[r2SCAN meta-GGA] amorphous InGaZnO4, Zn atom (bonded to 4 O; 2.67 Å from the defect) at interstitial H (charge +1; as a hydroxyl; nearest metals Zn at 2.3 Å, Zn at 2.6 Å, Zn at 2.6 Å, Zn at 2.7 Å and Ga at 2.8 Å) (remark: not checked against measurements; a learned potential made the glass; without the cell's charged background, about 0.2 eV higher per unit of positive charge; with the core hole its sign may differ): initial-state Zn 1s binding-energy shift (relative to its element's mean in the defect-free film) = -0.42 eV, initial-state Zn 1s binding-energy shift (relative to the same atom without the defect) = -0.06 eV